Computed values

According to harmonic transition-state theory on r²SCAN+rVV10//rev-vdW-DF2, CH3CH2I(ads) → CH2CH2I(ads) + H(ads) on Ru(0001) with 1.3 nm⁻² of preadsorbed 2,3-dimethylbutadiene (1.59 nm² cell, dmbd: 2,3-dimethylbutadiene) (remark: the same calculation in rev-vdW-DF2 missed its lab check on clean surfaces' barriers; may be too fast, as any rise to the separated fragments isn't counted; a reactant or product has no intact minimum; further bonds break past the saddle) has a log10 of the forward rate constant in s⁻¹ (200 °C) of 11.9, a log10 of the forward rate constant in s⁻¹ (300 °C) of 12.1 and a log10 of the forward rate constant in s⁻¹ (400 °C) of 12.2. According to harmonic transition-state theory on r²SCAN+rVV10//rev-vdW-DF2, the HfSi(210) surface reaction CH2CHCHC* → CHCHCHC* + H* (Si-terminated slab, cell edges b < c < a) (remark: the same calculation in rev-vdW-DF2 missed its lab check on barriers) has a log10 of the forward rate constant in s⁻¹ (200 °C) of 3.6, a log10 of the forward rate constant in s⁻¹ (300 °C) of 5.2, a log10 of the forward rate constant in s⁻¹ (400 °C) of 6.4 and a log10 of the backward rate constant in s⁻¹ (300 °C, per site at unit coverages) of 3.8. At the harmonic transition-state theory on rev-vdW-DF2 level, the reaction of adsorbed AlF with adsorbed H to give adsorbed Al and adsorbed HF on the Al/Ru-terminated (110) surface of RuAl (remark: this method missed its lab check on barriers) shows a log10 of the forward rate constant in s⁻¹ (200 °C, per site at unit coverages) of -11.5, a log10 of the forward rate constant in s⁻¹ (300 °C, per site at unit coverages) of -7.2, a log10 of the forward rate constant in s⁻¹ (400 °C, per site at unit coverages) of -4.1 and a log10 of the backward rate constant in s⁻¹ (300 °C, per site at unit coverages) of 12.5. At the harmonic transition-state theory on optB88-vdW//rev-vdW-DF2 level, cyclo[C(O)CCHCHCHCH]* + O* → cyclo[C(O)CCCHCHCH]* + OH* on Ir(100) (remark: the same calculation in rev-vdW-DF2 missed its lab check on barriers; the barrier may be too low, as DFT didn't follow the whole path) shows a log10 of the forward rate constant in s⁻¹ (200 °C, per site at unit coverages) of 3.0, a log10 of the forward rate constant in s⁻¹ (300 °C, per site at unit coverages) of 4.7, a log10 of the forward rate constant in s⁻¹ (400 °C, per site at unit coverages) of 5.9 and a log10 of the backward rate constant in s⁻¹ (300 °C, per site at unit coverages) of 3.0. According to harmonic transition-state theory on r²SCAN+rVV10//rev-vdW-DF2, the reaction Al(N(CH3)2)(Me-amd)* → Al(Me-amd)* + N(CH3)2* on Al/Cu-terminated θ-CuAl2(101) (Me-amd: N,N'-dimethylacetamidinate) (remark: the same calculation in rev-vdW-DF2 missed its lab check on barriers) has a log10 of the forward rate constant in s⁻¹ (200 °C) of 4.9, a log10 of the forward rate constant in s⁻¹ (300 °C) of 6.4, a log10 of the forward rate constant in s⁻¹ (400 °C) of 7.5 and a log10 of the backward rate constant in s⁻¹ (300 °C, per site at unit coverages) of 8.1. According to harmonic transition-state theory on RPBE//rev-vdW-DF2, the loss of one Cl atom from adsorbed RhCl(PF3)2 to the Rh(111) surface, leaving Rh(PF3)2* and Cl*, at a boron precoverage of 23.5 atoms per nm² (in-plane cell area 1.57 nm²) (remark: the surface itself rearranges; a bond is so stretched that an adsorbate may be little more than its pieces; the layer rearranges into a higher form than its reference, and a lower one may exist; it may split as it lands; the layer has a lower arrangement that the search missed; the search may have missed a lower arrangement of the layer; no saddle, and the path may rise further; may be too fast, as any rise to the separated fragments isn't counted) has a log10 of the forward rate constant in s⁻¹ (200 °C) of 9.8, a log10 of the forward rate constant in s⁻¹ (300 °C) of 10.2 and a log10 of the forward rate constant in s⁻¹ (400 °C) of 10.4. According to harmonic transition-state theory on optB88-vdW//rev-vdW-DF2, H2O* → OH* + H* on Mo(321) precovered with 9.0 CO/nm² (in-plane cell area 1.11 nm²) (remark: the same calculation in rev-vdW-DF2 missed its lab check on clean surfaces' barriers; the layer rearranges into a higher form than its reference, and a lower one may exist; the layer has a lower arrangement that the search missed; the search may have missed a lower arrangement of the layer) has a log10 of the forward rate constant in s⁻¹ (200 °C) of 3.3, a log10 of the forward rate constant in s⁻¹ (300 °C) of 5.1 and a log10 of the forward rate constant in s⁻¹ (400 °C) of 6.3. At the harmonic transition-state theory on rev-vdW-DF2 level, the reaction SiH3N(CH3)2* → N(CH3)2* + SiH3* on Ni-terminated δ-Ni2Si(100) (axes b < a < c) precovered with 5.7 Cl per nm² (in-plane cell area 1.05 nm²) (remark: this method missed its lab check on clean surfaces' barriers; the layer rearranges into a higher form than its reference, and a lower one may exist; it may split as it lands; may be too fast, as any rise to the separated fragments isn't counted) shows a log10 of the forward rate constant in s⁻¹ (200 °C) of 2.9, a log10 of the forward rate constant in s⁻¹ (300 °C) of 4.3 and a log10 of the forward rate constant in s⁻¹ (400 °C) of 5.3. At the harmonic transition-state theory on r²SCAN+rVV10//rev-vdW-DF2 level, the reaction Al(dmap)I* → AlI* + dmap* on Al-terminated NiAl(100) (dmap: 1-dimethylamino-2-propoxide) (remark: the same calculation in rev-vdW-DF2 missed its lab check on barriers; the barrier may be far too high, as the path may not begin at the reactant's lowest pose; DFT didn't follow the whole path) shows a log10 of the forward rate constant in s⁻¹ (200 °C) of 3.4, a log10 of the forward rate constant in s⁻¹ (300 °C) of 5.0, a log10 of the forward rate constant in s⁻¹ (400 °C) of 6.1 and a log10 of the backward rate constant in s⁻¹ (300 °C, per site at unit coverages) of 3.3. According to harmonic transition-state theory on rev-vdW-DF2, the dissociation of Co(CH2CHCH2)(CO)3* into Co(CH2CHCH2)(CO)2* and CO* on the Si-terminated CoSi2(111) slab precovered by N(CH3)2 at 2.7 per nm² (in-plane cell area 1.49 nm²) (remark: this method missed its lab check on clean surfaces' barriers; the path may rise further; only an estimate, as no saddle converged; may be too fast, as any rise to the separated fragments isn't counted) has a log10 of the forward rate constant in s⁻¹ (200 °C) of 7.4, a log10 of the forward rate constant in s⁻¹ (300 °C) of 8.0 and a log10 of the forward rate constant in s⁻¹ (400 °C) of 8.5. According to harmonic transition-state theory on optB88-vdW//rev-vdW-DF2, the reaction Al(C2H5)(hfac)* → Al(C2H5)* + hfac* on Al/Cu-terminated η2-CuAl(001) (axes b < c < a) (hfac: hexafluoroacetylacetonate) (remark: the same calculation in rev-vdW-DF2 missed its lab check on barriers; only an estimate, as no saddle converged; further bonds break past the saddle) has a log10 of the forward rate constant in s⁻¹ (200 °C) of -3.9, a log10 of the forward rate constant in s⁻¹ (300 °C) of -0.7, a log10 of the forward rate constant in s⁻¹ (400 °C) of 1.5 and a log10 of the backward rate constant in s⁻¹ (300 °C, per site at unit coverages) of 8.1. At the harmonic transition-state theory on r²SCAN+rVV10//rev-vdW-DF2 level, the reaction Hf(N(CH3)2)(NH3)(Cp)* → Hf(N(CH3)2)(NH2)(Cp)* + H* on Hf/N-terminated HfN(100) (remark: the same calculation in rev-vdW-DF2 missed its lab check on barriers; the barrier may be too low, as DFT didn't follow the whole path) shows a log10 of the forward rate constant in s⁻¹ (200 °C) of 9.3, a log10 of the forward rate constant in s⁻¹ (300 °C) of 10.0, a log10 of the forward rate constant in s⁻¹ (400 °C) of 10.4 and a log10 of the backward rate constant in s⁻¹ (300 °C, per site at unit coverages) of -9.0.